HSE gives neutral P on the As site (P_As) in ordered Ga₀.₂₅Al₀.₇₅P₀.₅As₀.₅ [Cmm2] (32-atom cell, chemical potentials of the pure elements) (remark: doubtful: it includes the strain energy of another functional's geometry) an energy of formation of -0.2 eV.
DSH gives ordered GaTe₀.₂₅S₀.₇₅ [Cm] a computed largest eigenvalue gap in the neighborhood of the Fermi level of 2.404 eV and a computed HOMO-LUMO gap of 2.404 eV.
HISS gives a (010) thin film of InTl₄I₅ (ca. 10 Å thick, outermost indium exchanged for sodium) an ionization potential of 5.5 eV.
r²SCAN predicts that a neutral Rh-site vacancy (V_Rh) (5-fold site) in ZnRh₃La₂P₄ [P-4m2] (30-site supercell) has a mean outward displacement of first-shell atoms from the defect site of 0.079 angstrom and a maximum host-atom displacement of 0.302 angstrom.
HSE predicts that Ga on the In site (Ga_In) (site 2 of 2) in In₃RhMg₁₂ [P4/mmm] (1/6 substitution) has a density of states within about 0.4 eV of the Fermi energy of 0.375 states/eV per atom.
GGA-PBEsol gives the GaCuPdBa(11-20) surface [R3m] (4.4-Å-thick slab) a density of states within about 0.2 eV of the Fermi energy of 0.326 states/eV per atom.
r²SCAN gives Zn₂PAt [I-42d] a formation energy from the elements of -0.5 eV/atom.
HISS gives the Al₃NiPtRu(110) surface [P4mm] (8.6-Å-thick slab) a computed E_gap of 0.0 eV.
PBEsol+DMFT gives In₂Ti₃ [R-3m] a maximum long-time d-shell magnetic moment in the paramagnetic phase of 0.437 μB, a maximum instantaneous local moment of a d shell of 1.712 μB and a ratio of the quasiparticle effective mass to the band mass of 1.388.
r²SCAN+SOC predicts that Ti2Hf2MoC5 [R-3m] has a density of states within about 0.4 eV of the Fermi energy of 0.225 states/eV per atom.
r²SCAN+rVV10 predicts that a neutral O interstitial in HfNiZn11 [P-1] (26-atom cell) has a density of states within about 0.4 eV of the Fermi energy of 0.279 states/eV per atom.
r²SCAN gives AlCu₂Ca [R3m] a formation energy from the elements of -0.2 eV/atom.